First-principles data

At the G0W0 from r²SCAN + r²SCAN+rVV10 relaxation energies level, the point defect Ru_Mo in 2H-molybdenum disulfide (space group P63/mmc) (remark: less sure for a partly filled d or f shell; a lower state may be missing; not converged with the cell's size; not checked against measurements) shows a transition level above valence band (0/-1) of 1.23 eV. According to dielectric-dependent range-separated hybrid r²SCAN, an adatom of Mo on free-standing monolayer 2H-MoSe2 (remark: the defect holds the carrier little better than the perfect sheet does; the same atoms are lower as another defect; a charge is only barely stable; such values missed their lab check) has a transition level above valence band (-1/-2) of 2.39 eV, a transition level below conduction band (-1/-2) of 0.04 eV and a transition level relative to the vacuum level (-1/-2) of -3.59 eV.